Computed values

bare Ru(0001) surface, reaction Hf(MeCp)2Me(OMe) → C14H19HfO* + H* (by C-H scission; Hf(MeCp)2Me(OMe) = methoxo(methyl)bis(methylcyclopentadienyl)hafnium) at a full inhibitor layer of pyridine (bound by pyridine → pyridine*; 2.5 per nm²), less one molecule per cell,, 1.57 nm² surface unit cell by rev-vdW-DF2//r²SCAN+rVV10 (remark: not checked against measurements) => reaction energy to the adsorbed products, relative to the separated reactants -1.71 eV